Simulation summary

[ωB97X-D3(BJ)] gaseous C2H4⁺, doublet, cation of: ethylene: r(C–H) = 1.090 angstrom, interatomic distance d(C-C) = 1.394 angstrom
[r2SCAN on r2SCAN+rVV10 geometries] bare RuAl(110), C atom (in C2H5S; bonded to 2 H, C and S) of reacted EtSH (split into C2H5S (on Ru) and H (on Ru)), coverage 1.00 per nm² (remark: other products may be lower): atoms-in-molecules (AIM) charge on C in the ground state = -0.13 e, QTAIM charge of C in the presence of the core hole, including the hole's charge = -1.08 e, Bader electrons gained by the adsorbate upon core-hole creation (overestimates the charge transfer) = 0.63
[rev-vdW-DF2] SiH3 adsorbed on Si-terminated NiSi2(111) precovered with 3.3 (EtCp) per nm², lateral cell area: 1.54 nm² (remark: this method missed its lab check on clean surfaces; the layer has a lower arrangement that the search missed; the search may have missed a lower arrangement of the layer; the clean surface's cell may differ in width): adsorption energy difference from the bare surface (positive if weaker) = 0.49 eV
[one-shot HSE06 on r2SCAN+rVV10 orbitals and geometries] free-standing HfO2 slab (parent phase: polar orthorhombic Pca21, orientation: (111), cation layers: 5), polar axis along c, 1 H2O adsorbed on each surface per 45 Å² cell (remark: not checked against measurements; sensitive to the arrangement of H; the k-mesh can miss a band edge): χ (bulk CBM, P⁺ surface) = 0.82 eV, χ (bulk CBM, P⁻ surface) = 2.87 eV
[r2SCAN + Landauer transport] the Σ77 (645)[11-2] symmetric tilt grain boundary in fcc Rh (remark: this method missed its lab check): ASR (area-specific resistance) = 0.321 fΩ m², mean electron reflectivity = 41.8 %, Landauer conductance per unit cross-sectional area = 1.300 ×10¹⁵ S/m²
[r2SCAN+rVV10//rev-vdW-DF2] the reaction Mo(NH)F6* + H* → Mo(NH)F5* + HF* on Mo/N-terminated β-Mo2N(001) (remark: the same calculation in rev-vdW-DF2 missed its lab check; may include the slab's own magnetism; only an estimate, as no saddle converged): ΔE‡ from the separately adsorbed reactants = 1.27 eV
[DFT-r2SCAN] W in the Σ = 5 (210) symmetric tilt boundary of fcc Ir, tilt axis [001], replacing Ir, 3.03 solute atoms per nm²: d_min(W-Ir) = 2.59 angstrom, Bader-analysis charge state of the tungsten solute (negative = electrons gained) = 1.35 e, normal expansion relative to the clean grain boundary = 0.02 angstrom
[DFT-r2SCAN] one hydrogen atom introduced into the amorphous Ti60Ni40 structure, no ZPVE, mean of per-cell values (remark: this method missed its lab check on diffusion barriers; a learned potential made the glass): solution energy E_sol at the lowest-energy site (per atom, referenced to H2 gas) = -0.79 eV
[rev-vdW-DF2] Ru(cod)(CO)3 adsorbed on Ru(0001), cod: 1,5-cyclooctadiene (remark: this method missed its lab check; a ligand is bound by another atom than usual): E_ad (negative = bound) = -4.11 eV, reaction energy to form it from solid ruthenium and gaseous CH4, H2O and H2 = 9.76 eV
[B2GP-PLYP-D3(BJ)//ωB97X-D3(BJ)] the gas-phase dissociative electron attachment e⁻ + SiHFClI → SiHFCl + I⁻ (remark: not checked against measurements): thermodynamic threshold energy at 0 K = 0.31 eV
[DFT-r2SCAN] t-zirconium(IV) oxide, manganese-for-zirconium substitution: nearest-neighbour Mn–O distance, charge state +3 = 1.63 angstrom, off-center displacement of Mn (charge state +3) = 0.00 angstrom, nearest-neighbour Mn–O distance, charge state +2 = 1.67 angstrom, off-center displacement of Mn (charge state +2) = 0.01 angstrom, nearest-neighbour Mn–O distance, charge state -1 = 1.90 angstrom, off-center displacement of Mn (charge state -1) = 0.31 angstrom
[DFT-r2SCAN] near-interface O interstitial in SiO2/Si(110), 0.3 Å into Si from interface 1, 3 Si bonds at q = +2, 2 Si bonds at q = 0 (remark: one site in one model; shallow levels aren't counted): stable charge state throughout the Si band gap = 0.00 e
[r2SCAN-D4//ωB97X-D3(BJ)] gas-phase reaction Hf(N(CH3)2)3Cp + Si(NH2)4 → Hf(NHSi(NH2)3)(N(CH3)2)3 + CpH, second reactant: a molecular model of an amino group; surface modeled: silicon nitride (remark: not checked against measurements; another of the model's groups binds in the highest saddle, which may lie too low): activation enthalpy at 298 K relative to the separated reactants on the singlet surface = 53.7 kJ/mol
[B2GP-PLYP-D3(BJ)//ωB97X-D3(BJ)] gas-phase dissociative electron attachment e⁻ + Sn(OMe) → Sn⁻ + OCH3 (remark: not checked against measurements): thermodynamic threshold energy at 0 K = 2.07 eV
[DFT-r2SCAN] SiC (space group P63mc), double Shockley stacking fault (6,2) on (0001), 4H polytype, Zhdanov numbers counted towards the Si face, under 3% compressive strain along the plane's normal, counting the work against that constant stress: dilatation normal to the fault plane = -0.009 angstrom, electron potential-energy step across the fault, towards the cation face = -0.359 eV
[r2SCAN + Landauer transport] Σ89 (850)[001] symmetric tilt grain boundary in fcc Al (remark: this method missed its lab check): ASR (area-specific resistance) = 0.413 fΩ m², mean electron reflectivity = 36.5 %, Landauer conductance per unit cross-sectional area = 0.8828 ×10¹⁵ S/m²
[harmonic transition-state theory on rev-vdW-DF2] the reaction Pt(MeCp)(CH3)3* → Pt(MeCp)(CH2)(CH3)2* + H* on Pt(111) (remark: this method missed its lab check on barriers): log10 k_f(200 °C) in s⁻¹ = 4.0, log10 k_f(300 °C) in s⁻¹ = 5.6, log10 k_f(400 °C) in s⁻¹ = 6.7, log₁₀(k_−1/s⁻¹), reverse step, per site with θ = 1 for each reacting adsorbate, T = 300 °C = -6.9, log10 of the reactive sticking probability at 300 °C = -0.6
[ωB97X-D3(BJ)] gaseous BEt2, name: diethylboron: distance between the central B atom and a coordinating C atom = 1.557 angstrom, C-B-C bond angle = 128 °
[ωB97M-V/SMD//B3LYP-D4 with 12 explicit outer waters plus a DLPNO-CCSD(T) correction found without them] exchange equilibrium [WO2(C2H3O2)(OH)3]^2- + C2H4O2 <=> [WO2(C2H3O2)2(OH)2]^2- + H2O in aqueous medium, ligand, in any protonation state: acetate (remark: not checked against measurements, and ωB97M-V/SMD's mean absolute error on binding constants is 1.8 log units): common logarithm of the reaction equilibrium constant at 25 °C = 5.8
[PBEsol + Boltzmann transport with a constant mean free path] Mg3Hg (space group R32), r2SCAN structure (remark: the same calculation in r2SCAN missed its lab check; the mean Hall coefficient's sign depends on the scattering that is assumed): weak-field ordinary Hall coefficient at 295 K with the magnetic field along the a axis = 0.264 ×10⁻¹⁰ m³/C, R_H (ordinary, B → 0, B ∥ c, T = 295 K, negative if electron-like) = -0.729 ×10⁻¹⁰ m³/C, directionally averaged low-field Hall coefficient R_0 at T = 295 K = -0.067 ×10⁻¹⁰ m³/C
[B3LYP-D4/C-PCM with no outer waters] [Al(C10H12N2O8)]⁻(aq), distorted octahedral, singlet, ligand bound by 2 amine N and 4 carboxyl O; ligand, in any protonation state: ethylenediaminetetraacetate: shortest distance from Al to a coordinated carboxyl O atom = 1.865 angstrom, d_max(Al–O_carboxyl) = 1.888 angstrom, Al–N(amine) bond length = 2.084 angstrom
[ωB97M-V//ωB97X-D3(BJ)] gaseous Co(O)H, name: hydridooxocobalt (remark: not checked against measurements): first vertical ionization energy = 10.98 eV, vertical electron affinity EA_v = 2.39 eV, adiabatic electron affinity (EA_a) = 2.41 eV, vertical photodetachment energy of the anion = 2.46 eV
[LC-ωPBE-D3(BJ)/SMD//B3LYP-D4] breaking of the Si-N bond by HF2⁻(aq) in SiN_x modeled as the cluster Si(NHSiH3)F2-NHSiH3, explicit solvation by 3 further H2O, 1 mol dm⁻³ etchant, by an associative mechanism (remark: this method missed its lab check): G(reactant complex) − G(separated reactants) at 25 °C = 32.3 kJ/mol, first transition-state free energy referenced to the reactants at infinite separation (silicon–fluorine bond formation, 25 °C) = 35.4 kJ/mol, relative Gibbs energy of intermediate 1 (adduct, 25 °C, separated reactants = 0) = 2.3 kJ/mol, ΔG(TS2, 2 H transfers) vs. separated reactants at 25 °C = 19.0 kJ/mol, ΔG of the second intermediate vs. separated reactants (adduct, 25 °C) = 9.0 kJ/mol, Gibbs free energy of TS3 (Si-F bond formation) relative to the separated reactants at 25 °C = 23.8 kJ/mol
[DFT-r2SCAN] Hf0.5Zr0.5O2 with the monoclinic P21/c structure, Gd acceptors on 6.25% of the cation sublattice, O-site vacancies (1.56%) providing charge compensation, epitaxial constraint: polar phase (001), biaxial strain -1%, orientation of lowest energy for this phase, 1 SQS, Hf15Zr15Gd2O63 (remark: not checked against measurements): energy relative to the polar orthorhombic Pca2_1 film = -27.9 meV per formula unit